compound & symmetry & system & functional & result \\
\hline
HFeOSe & Pm & - & DFT (PBEsol) & calculated band gap 0.00 eV \\
Ir2NiCuAl2 & P4mm & -2.4% uniaxial strain along [110] & MACE-MPA-0 (machine-learned potential) & energy relative to the unstrained cell 5.753 meV/atom; uniaxial stress, positive in tension -5.829 GPa \\